[DFT (r2SCAN)] Cu3TaTeSe2S [Cm]: rms atomic displacement of copper per Cartesian direction at 298 K = 0.119 Å, rms atomic displacement of tantalum per Cartesian direction at 298 K = 0.081 Å, rms atomic displacement of tellurium per Cartesian direction at 298 K = 0.100 Å, rms atomic displacement of selenium per Cartesian direction at 298 K = 0.100 Å, rms atomic displacement of sulfur per Cartesian direction at 298 K = 0.100 Å
[r2SCAN with spin–orbit coupling] monoclinic PdSnS3 [C2/m, #12], holes (remark: The undoped crystal's own electrons and holes change the coefficient by 10 μV/K or more up to 10¹⁸ per cm³ at 900 K, and the second set's often at heavier doping and lower temperature too. Those values hang on the gap, and on giving electrons and holes the same relaxation time. r2SCAN usually makes a gap too narrow. HSE06 gives these bands a gap of 1.97 eV): maximum PF/τ at 300 K = 4.7 ×10¹⁰ W/(m K² s), maximum PF/τ at 600 K = 11 ×10¹⁰ W/(m K² s), maximum PF/τ at 900 K = 18 ×10¹⁰ W/(m K² s)
[DFT (r2SCAN)] monoclinic Ga2Al2GeO8 [C2/m, #12], 600 K: lattice thermal conductivity along the a axis = 4.6 W m⁻¹ K⁻¹, lattice thermal conductivity along [010] = 12 W m⁻¹ K⁻¹, κ_lat (c axis) = 6.4 W m⁻¹ K⁻¹
[DFT (r2SCAN)] rhombohedral InGaO3 [R-3, #148], 600 K: median mean free path of heat carriers = 37 nm, v_median of heat-carrying phonons = 3.4 km s⁻¹, median τph (heat carriers) = 8.5 ps